First-principles data

Compound & Space group & Case & Functional & Calculated E$_{gap}$ [eV] \\
\hline
Hf$_{2}$PdNi$_{3}$Al$_{2}$(11$\bar{2}$0) & P3m1 & 10.2 Å thick film & hybrid DFT (HSE06) & 0.00 \\